Calculated properties

r2SCAN+rVV10 predicts that BaCaZn (space group Cmcm) has a B_0 of 17 GPa.

r2SCAN predicts that La2FeGa6 (space group Fm-3m, No. 225) has a B_0 of 76 GPa.

r2SCAN gives Ca10Pt7Ge3 (space group P6_3/mcm, No. 193) a B_0 of 73 GPa.

r2SCAN gives filled skutterudite CeFe4P12 (space group Im-3) a B_0 of 169 GPa. In experiments on it, the bulk modulus is 162 GPa (filled skutterudite, high-pressure X-ray diffraction).

r2SCAN gives NiGa5 (space group I4/mcm, No. 140) a B_0 of 91 GPa.

r2SCAN gives Li2CdGeS4 (space group Pmn21) a B_0 of 42 GPa.

r2SCAN predicts that YScMo2C3 (space group Cm) has a B_0 of 170 GPa.

r2SCAN predicts that KHC3O2 (space group P2_1/c, No. 14) has a B_0 of 23 GPa.

r2SCAN+rVV10 gives MgCdSe2 (space group R3m) a B_0 of 52 GPa.

r2SCAN+rVV10 predicts that (NH4)2SrFe(CN)6 (space group P2_1/c, No. 14) has a B_0 of 35 GPa.

r2SCAN+rVV10 predicts that RbDy2CuSe4 (space group Cmcm, No. 63) has a B_0 of 53 GPa.

r2SCAN predicts that Ti4Ta4Mo3 (space group C2/m, No. 12) has a B_0 of 180 GPa.

r2SCAN gives HfTi4Sn (space group P6/mmm) a B_0 of 109 GPa.

r2SCAN predicts that Ta2MnAl3 (space group R-3m, No. 166) has a B_0 of 161 GPa.

r2SCAN+U predicts that BaSr7MnTi7O24 (space group R3m, No. 160) has a B_0 of 174 GPa.

r2SCAN predicts that Er2Os3Ga10 (space group P4/mbm) has a B_0 of 143 GPa.

r2SCAN gives ZrTa2Ga (space group Cmcm, No. 63) a B_0 of 152 GPa.

r2SCAN predicts that CdZnS2 (space group Cm, No. 8) has a B_0 of 68 GPa.

r2SCAN gives MgAu4 (space group I4/m, No. 87) a B_0 of 132 GPa.

r2SCAN+rVV10 predicts that RhI3 (space group C2/m, No. 12) has a B_0 of 22 GPa.

r2SCAN+rVV10 gives C16H14CdN2O6 (space group C2/c) a B_0 of 21 GPa.

r2SCAN predicts that ScCrS3 (space group R-3, No. 148) has a B_0 of 94 GPa.

r2SCAN predicts that scheelite-type BaWO4 has a B_0 of 63 GPa. When it is measured, the bulk modulus is 57 GPa.

r2SCAN predicts that Sc5Ir6In (space group Immm) has a B_0 of 184 GPa.